DFT results

crystal  space group  system  functional  remark  result
Fe$_{2}$Ir$_{2}$Mn$_{2}$AlGa  P$\bar{4}$m2, #115  -  HSE06 hybrid DFT  doubtful  average volume per atom 14.2 Å³ per atom
Rh$_{7}$In  Fm$\bar{3}$m, #225  substitutional Cd on the In site, 1 in 4  SevenNet-0 (machine-learned potential)  -  energy of substitution 1.06 eV
BaSrPt  P3m1  (11-20) surface, 8.8 Å film  r2SCAN meta-GGA  -  WF 2.55 eV
TaRh$_{2}$Al(1 1 0) surface  P4/mmm, #123  10.2 Å film  HSE03  -  WF 4.64 eV
Mg$_{2}$MnSe$_{3}$  Imm2, #44  -  DFT-LDA  not the ground state; doubtful: it includes the strain energy of another functional's geometry  enthalpy of formation -0.83 eV atom⁻¹
La$_{3}$Pt$_{2}$CuIn$_{3}$  P$\bar{6}$2m, #189  -  DFT (PBEsol)  -  enthalpy of formation -0.81 eV atom⁻¹
Ca$_{2}$MgNi$_{4}$Sb$_{3}$  P$\bar{4}$m2, #115  neutral vacancy on the Sb sublattice (5-fold site), 30-atom cell, from the pure elements  DFT (PBEsol)  -  defect formation enthalpy ΔH$_{f}$ 2.80 eV
Mg$_{4}$CdTe$_{5}$  R3m, #160  neutral vacancy on the Te sublattice (site 2 of 5), 30-atom cell  HSE06 hybrid DFT  -  avg. 1NN radial relaxation around the defect (+ outward, − inward) -0.329 Å; maximum atomic displacement in the host lattice 0.475 Å